DFT results

Task: estimate the RPBE ΔSCF on r2SCAN+rVV10 geometries result for a surface Ti atom (bonded to 3 N, and to O of the adsorbate; 0.7 Å above the adsorbate-free surface's top heavy atom) beside adsorbed atomic O on TiN(111), with a full layer of NH in the places of the next N (coverage 1.08 per nm²) (remark: its lab check passed, but had no case like this; an idealized termination; a bond of the surface opens).
Answer: Ti 2p3/2 chemical shift referenced to the substrate's own Ti 2p3/2 line 0.30 eV

Q: What does HSE06 ΔSCF on r2SCAN+rVV10 geometries give for a Ti atom (bonded to 4 Cl, and to O of the surface) of intact adsorbed TiCl4 on hydroxylated anatase TiO2(001) surface (4.7 terminal OH/nm²) (coverage 0.78 per nm²) (remark: its lab check passed, but had no case like this; the real surface's full reconstruction is left out; a bond of the surface opens; less sure, as electrons probably drifted into a level that the hole pulls down; less sure for a transition metal in a compound)?
A: The Ti 2p3/2 chemical shift referenced to the substrate's own Ti 2p3/2 line is -0.07 eV.